First-principles data

Task: estimate the r2SCAN meta-GGA result for a stack of monoclinic HfO2(010) between W(110) electrodes with 5.6 more O per nm² (interface 1) (remark: one small model of the interface).
Answer: areal density of electrode–oxide W-O bonds 27.1 per nm² and mean W-O bond length across the electrode/oxide interface 2.18 Å

Task: estimate the r2SCAN meta-GGA result for a stack of orthorhombic Hf0.5Zr0.5O2 between W(001) electrodes (interface 2) (remark: one small model of the interface).
Answer: areal density of electrode–oxide W-O bonds 9.0 per nm², mean W-O bond length across the electrode/oxide interface 1.98 Å, areal density of electrode–oxide W-Zr bonds 1.5 per nm² and mean W-Zr bond length across the electrode/oxide interface 3.34 Å